Relaxed structures from a DFT study of F on O's site next to F on O's site in HfZrO4 (Pc); polar orthorhombic phase, Hf and Zr in alternate (001) planes, on the O site with 1 Hf and 2 Zr at a mean 2.11 Å and the O site with 2 Hf and 1 Zr at a mean 2.11 Å

They can include metastable forms, forms that only their symmetry keeps from distorting, and reference structures, such as a clean host or a free molecule. Many lattices were held, and may come from another functional. Learned potentials proposed many of the starting structures, and made any amorphous part.

A supercell with the defect (2 F, 24 Hf, 94 O and 24 Zr atoms, charge +1, net moment 1 μB), relaxed in HSE06:
144
Lattice="-5.2731 -10.1022 5.0861 -5.25 5.0511 -10.1482 5.2808 -5.0511 -10.1641" pbc="T T T"
Zr -0.127 -1.188 -17.77
O -1.384 -4.858 -16.487
O -1.34 0.229 -16.474
O -0.693 -2.184 -15.959
Hf -2.435 -6.219 -15.235
Hf 0.197 -3.88 -15.225
Hf -2.421 -1.174 -15.223
O -3.81 -5.195 -13.97
O -1.18 -4.894 -13.969
O -3.792 -0.168 -13.967
O -1.157 0.155 -13.945
F -4.578 -7.925 -13.425
O -1.971 -7.244 -13.427
O -4.55 -2.86 -13.423
O 0.719 -2.875 -13.427
O -1.908 -2.187 -13.434
Zr -5.463 -6.05 -12.759
Zr -0.144 -6.237 -12.684
Zr -2.771 -3.856 -12.668
Zr 2.484 -3.86 -12.683
Zr -2.761 1.182 -12.68
Zr -2.68 -8.959 -12.645
Zr -0.14 -1.211 -12.648
O -3.984 -10.321 -11.409
O -1.376 -9.929 -11.402
O -4.019 -5.212 -11.397
O 1.228 -5.238 -11.414
O -1.394 -4.874 -11.409
O 3.862 -4.893 -11.42
O -4.031 -0.176 -11.407
O -1.398 0.175 -11.401
O -3.404 -7.903 -10.917
O -0.746 -7.277 -10.898
O -3.347 -2.842 -10.865
O 1.914 -2.844 -10.878
O -5.982 -2.206 -10.863
O -0.72 -2.204 -10.866
O -3.343 2.203 -10.881
F -5.956 -7.281 -10.837
Hf -2.456 -6.228 -10.159
Hf -2.416 -11.318 -10.146
Hf -4.998 -9.048 -10.09
Hf 0.2 -8.925 -10.138
Hf 2.812 -6.243 -10.149
Hf -5.067 -3.868 -10.126
Hf 0.194 -3.88 -10.143
Hf -2.45 -1.171 -10.135
Hf -5.072 1.173 -10.147
O -3.805 -10.29 -8.888
O -1.182 -9.932 -8.885
O -3.824 -5.237 -8.879
O 1.445 -5.233 -8.897
O -6.459 -4.879 -8.871
O -1.193 -4.881 -8.892
O 4.098 -4.859 -8.9
O -3.827 -0.173 -8.88
O -6.449 0.186 -8.877
O -1.199 0.19 -8.884
O -1.914 -12.3 -8.374
O -4.536 -7.926 -8.368
O 0.719 -7.916 -8.355
O -7.166 -7.245 -8.378
O -1.916 -7.242 -8.364
O -4.539 2.205 -8.363
O 3.35 -7.218 -8.349
O -4.553 -2.871 -8.338
O 0.716 -2.881 -8.34
O -7.189 -2.171 -8.331
O -1.92 -2.178 -8.342
Zr -0.144 -11.295 -7.609
Zr -2.757 -8.915 -7.578
Zr 2.489 -8.916 -7.613
Zr -5.41 -6.247 -7.591
Zr -0.151 -6.233 -7.607
Zr -2.778 -3.87 -7.603
Zr 2.483 -3.865 -7.619
Zr -8.033 -3.841 -7.572
Zr -5.412 -1.179 -7.6
Zr -0.152 -1.183 -7.612
Zr -2.778 1.182 -7.605
O -4.029 -10.277 -6.332
O 1.241 -10.294 -6.342
O -1.379 -9.949 -6.323
O -9.314 -5.256 -6.335
O -4.038 -5.232 -6.327
O 1.249 -5.22 -6.342
O -6.679 -4.879 -6.312
O -1.397 -4.868 -6.335
O -4.044 -0.183 -6.327
O -1.416 0.181 -6.33
O -0.739 -12.368 -5.856
O -3.349 -7.901 -5.795
O 1.914 -7.894 -5.809
O -5.991 -7.26 -5.795
O -0.724 -7.251 -5.806
O -8.643 -2.864 -5.755
O -3.353 -2.852 -5.793
O 1.96 -2.828 -5.805
O -6.003 -2.203 -5.797
O -0.707 -2.194 -5.785
O -3.349 2.18 -5.789
Hf 0.148 -14.049 -5.166
Hf -5.078 -8.945 -5.07
Hf 0.191 -8.925 -5.084
Hf -2.441 -6.223 -5.059
Hf -5.075 -3.869 -5.069
Hf 0.198 -3.873 -5.079
Hf -2.452 -1.174 -5.068
Hf -2.405 -11.29 -5.027
Hf -7.712 -6.236 -5.048
O -3.858 -10.304 -3.796
O -1.309 -9.718 -3.796
O -9.083 -5.152 -3.8
O -3.827 -5.219 -3.811
O -6.44 -4.877 -3.792
O -1.178 -4.853 -3.819
O -3.827 -0.176 -3.805
O -1.197 0.169 -3.803
O -4.566 -7.922 -3.28
O -4.575 -2.868 -3.269
O 0.726 -2.859 -3.293
O -1.937 -2.185 -3.267
O -1.901 -12.274 -3.243
O -7.199 -7.213 -3.249
O -1.963 -7.161 -3.225
Zr -2.82 -8.893 -2.519
Zr -5.395 -6.241 -2.532
Zr -0.16 -6.237 -2.531
Zr -2.787 -3.874 -2.529
Zr -0.177 -1.218 -2.54
O -1.412 -4.861 -1.252
O -4.073 -10.267 -1.231
O -1.443 -9.962 -1.229
O -4.044 -5.231 -1.25
O -3.371 -7.898 -0.691
O -5.986 -7.251 -0.723
O -3.367 -2.852 -0.717
O -0.731 -2.203 -0.721
Hf -5.108 -8.914 0.029
Hf -2.453 -6.223 0.007
Hf -2.549 -11.223 0.062
O -3.845 -10.267 1.289
O -3.829 -5.228 1.27
O -4.564 -7.932 1.828
